Computed values

[HSE06] OsSb2 [Pnnm, no. 58]: calculated direct gap Eg,dir = 1.400 eV